| compound | space group | theory | computed smallest direct gap [eV] |
|---|---|---|---|
| trigonal Na<sub>2</sub>LiF<sub>3</sub> | P-3m1, No. 164 | GW (G0W0@PBE) | 10.84 |